Computed values

triclinic C$_{18}$H$_{12}$N$_{2}$Se$_{2}$ [P-1, No. 2] was studied in PBEsol+D3(BJ) (remark: doubtful: the result may owe much to the strain of another method's geometry), where its density of states within about 0.4 eV of the Fermi level equals 0.070 states/eV per atom. Within MACE-MPA-0 (machine-learned potential), hexagonal Cr$_{3}$Ge [P6$_{3}$/mmc, No. 194] is found to have a volume of 12 Å³/atom.